We ran DFT-r2SCAN on a (101)-oriented Mg₅LaAg₄ surface (space group P4/mmm) (film 9.7 angstroms in thickness) and found that its surface energy γ is 1.0 J m-2.

When a (101̄0)-oriented Sc₆WSb₂ surface (space group P6̄2m) (film 6.5 angstroms in thickness) is calculated with DFT-HSE06 (remark: doubtful: it includes the strain energy of another functional's geometry), the surface energy γ is 1.0 J m-2.

When the (101̄1) face of dibarium nitride (Ba₂N) (space group R3̄m) (film 6.7 angstroms in thickness) is calculated with SOGGA, the surface energy γ is 0.3 J m-2.

When a (112̄0)-oriented Ru₃CuAl₂ surface (space group P3̄m1) (film 4.2 angstroms in thickness) is calculated with DFT-PBEsol, the surface energy γ is 2.3 J m-2.

When the (001) surface of AgBO2 (space group C2/c) (7.6 Å film) is calculated with r²SCAN+rVV10 (remark: doubtful: it includes the strain energy of another functional's geometry), the surface energy γ is 0.8 J m-2.

We ran optB88-vdW on a (0001)-oriented Sc₄Ir₂Rh surface (space group R3̄m) (film 14.6 angstroms in thickness) (remark: doubtful: it includes the strain energy of another functional's geometry) and found that its surface energy γ is 1.4 J m-2.

We ran r²SCAN+SOC on a (101̄1)-oriented Li₂CaAg₂As₂ surface (space group R3̄m) (film 7.5 angstroms in thickness) (remark: doubtful: it includes the strain energy of another functional's geometry) and found that its surface energy γ is 0.8 J m-2.

We ran DFT-HSE06 on the (010) surface of Ag2AsSe3 (space group Imm2) (12.0 Å film) (remark: doubtful: it includes the strain energy of another functional's geometry) and found that its surface energy γ is 0.2 J m-2.